Q: What does r²SCAN ΔSCF give for an O atom (neighbours Ga at 1.75 Å (which has 3 O), Zn at 1.98 Å (5 O), Zn at 2.01 Å (4 O); 3.06 Å from the defect) at an O vacancy (charge +2; the missing O was bonded to 2 Ga and 1 Zn; nearest metals Ga at 2.3 Å, Ga at 2.8 Å, Zn at 3.4 Å and In at 4.0 Å) in low-density amorphous InGaZnO4 (5.24 g/cm³) (remark: not checked against measurements; a learned potential made the glass; without the cell's charged background, about 0.2 eV higher per unit of positive charge)?
A: The core-level O 1s binding-energy shift (relative to its element's mean in the defect-free film) is 0.10 eV.

Task: estimate the r²SCAN ΔSCF on r²SCAN+rVV10 geometries result for an O atom (in a molecule with no bond to the surface; bonded to H and C; accepting an H bond from O, donating an H bond to O) of intact adsorbed hexafluoroacetylacetone (enol) on low-cristobalite SiO2 (101) facet terminated by single silanols at 4.9/nm² (surface coverage 0.61 nm⁻²) (remark: not checked against measurements).
Answer: core-level O 1s binding-energy shift (relative to O bonded to H and C in gaseous Hhfac) 0.08 eV, initial-state part of the O 1s shift (relative to O bonded to H and C in gaseous Hhfac) 0.85 eV and final-state (screening) part of the O 1s shift (relative to O bonded to H and C in gaseous Hhfac) -0.77 eV

Task: estimate the LAK ΔSCF on r²SCAN geometries result for an O atom (neighbours Zn at 1.95 Å (which has 4 O), Zn at 2.12 Å (4 O), In at 2.13 Å (5 O), In at 2.15 Å (5 O)) in amorphous In-Zn oxide (In:Zn = 1:3) (defect-free, quenched sample 3) (remark: not checked against measurements; a learned potential made the glass).
Answer: core-level O 1s binding-energy shift (relative to its element's mean in the defect-free film) -0.03 eV

Q: What does r²SCAN ΔSCF give for interstitial N complexed with interstitial N in m-HfO2 (charge +2, on the O site with 3 Hf at 2.04 to 2.14 Å, atom: O with 1 N at 1.31 Å and 3 Hf at 2.12 to 2.72 Å, 1.3 Å from the defect) (remark: such values missed their lab check; less sure, as charge may have moved towards the hole)?
A: The core-level O 1s binding-energy shift (relative to the same site in the perfect crystal) is 3.72 eV, the core-level O 1s binding-energy shift (relative to the mean over O's sites in the perfect crystal) is 3.47 eV and the final-state (screening) part of the O 1s shift (relative to the same site in the perfect crystal) is 0.31 eV.